DFT results

a mean-field microkinetic model on rev-vdW-DF2 (worse than guessing on published processes) gives molybdenum thermal ALD on the Mo(321) surface by alternating MoCl5 and B2H6 pulses (doses: 10 Pa for 2 s then 100 Pa for 10 s, with 5 s purges) (remark: this model missed its lab check; every site acts as a step edge in the model; saturation is unsure, as dense layers rebuild the surface; no growth of Mo; that may be false, as this functional puts deposition too far uphill) a net Mo growth per cycle (200 °C) of 0.00 atoms/nm². scalar-relativistic Hartree-Fock gives an isolated pair of neutral Br and Cs atoms (lowest electronic state found, relative to the separate atoms) (remark: not checked against measurements) an interaction energy (1.3 Å apart) of 86.07 eV, an interaction energy (1.4 Å apart) of 61.16 eV, an interaction energy (1.5 Å apart) of 43.67 eV, an interaction energy (1.6 Å apart) of 31.32 eV, an interaction energy (1.8 Å apart) of 16.13 eV and an interaction energy (2 Å apart) of 7.428 eV. transition-state theory on r²SCAN+rVV10 predicts that the reaction O-H* + HfCp2Me2 → O-Hf(C5H5)2Me* + CH4 (HfCp2Me2 = bis(cyclopentadienyl)dimethylhafnium) at a full inhibitor layer of (dimethylamino)trimethylsilane (bound by SiMe3(NMe2) + H* → SiC3H9* + C2H7N; 2.8 per nm²) on amorphous SiO2 film surface with an areal OH density of 4.1/nm² (1.45 nm² supercell, gas pressure 10 Pa) (remark: not checked against measurements; an upper limit; from a constrained structure, not a true saddle; one patch of a glass that a learned potential made; the slab has a lower form; the true top may be higher; with estimated vibrations) has a Arrhenius activation energy of the reaction from the adsorbed state (250 °C) of 2.45 eV, a log10 of the prefactor of the reaction from the adsorbed state in s⁻¹ (250 °C) of 12.1, a log10 of the rate constant of the reaction from the adsorbed state in s⁻¹ (250 °C) of -11.6 and a log10 of the reaction probability per collision (250 °C) of -24.8. r²SCAN+rVV10 predicts that Zr-doped wurtzite AlN with Zr on 12.5% of cation sites and charge-compensating vacancies on 4.17% of cation sites (fully relaxed, single Al40Zr6N48 SQS) has a density of 3.649 g/cm³, an effective polar phonon frequency (perpendicular to c) of 634 cm-1 and an effective polar phonon frequency (along c) of 477 cm-1. r2SCAN predicts that mode I cleavage on (0001) in Bi (bismuth) (R-3m) (structure type A7, atomic plane spacing at the cut: 2.53 Å) has a traction (at a rigid opening of 1.05 Å) of 1.65 GPa, a traction (at a rigid opening of 1.4 Å) of 1.34 GPa, a traction (at a rigid opening of 1.9 Å) of 0.88 GPa, a traction (at a rigid opening of 2.6 Å) of 0.41 GPa and a traction (at a rigid opening of 3.6 Å) of 0.13 GPa. HSE06 gives a hafnium–oxygen divacancy (V_Hf–V_O) in HfO2 (hafnia) (Pca21) (charge -3, spin 1/2, on the O site with 3 Hf at a mean 2.10 Å, about C1 symmetry, nucleus: O with 4 Hf at 2.07 to 2.25 Å, 5.41 Å from the atom with the most spin) (remark: the electron may be partly the host's own) an isotropic ¹⁷O hyperfine coupling a of -15.9 MHz, an axial ¹⁷O hyperfine coupling b (A∥ = a + 2b) of -1.95 MHz, a quadrupole coupling eQVzz/h of ¹⁷O of -1.27 MHz, a field-gradient asymmetry η of 0.56, a net spin on the atom (in its Voronoi cell) of 0.014 electrons and a net s spin on the atom (in its PAW sphere) of 0.002 electrons. DD-r²SCAN predicts that S replacing O in InGaZnO4 (IGZO) (P2/m) (cation-ordered model, O sublattice site surrounded by 2 Ga + 2 Zn at 2.03 Å on average, spin moment 1 μB at charge +1 and 0 μB at charge 0, higher-energy local minimum at charge 0) (remark: one charge is never the lowest (negative U); such values missed their lab check) has a vertical emission energy if radiative (electron capture at charge +1) of 1.88 eV, a vertical photoionization energy (electron release from charge 0) of 3.45 eV, a vertical emission energy if radiative (hole capture at charge 0) of 0.63 eV and a vertical photoionization energy (hole release from charge +1) of 2.20 eV. ωB97M-V/SMD//B3LYP-D4 gives the aqueous cleavage of the Si-O bond of SiF3-OSi(OH)2F (a cluster model of SiO2) by water (helped by H3PO4) (3 further explicit waters, etchant at 1 mol/L, associative path) (remark: this method missed its lab check; rough, as its top isn't a saddle) a Gibbs energy barrier at 25 °C (largest rise from the reactants or any minimum reached first) of 38.6 kJ/mol, a log10 of the Eyring rate per bond in s⁻¹ (25 °C, 1 mol/L of etchant) of 6.0 and a log10 of the second-order Eyring rate constant per bond in L mol⁻¹ s⁻¹ (25 °C, dilute limit) of 6.0.